Simulation summary

DFT-PBE run on GeSiN2O (Cm, no. 8), -2.25% biaxial strain parallel to (001), zero out-of-plane strain finished: average in-plane stress (σxx + σyy)/2 (tensile > 0) = -6.330 GPa
DFT-PBE run on β-Ge3N4, (0001) in-plane biaxial strain of +2% finished: average in-plane stress (σxx + σyy)/2 (tensile > 0) = 7.469 GPa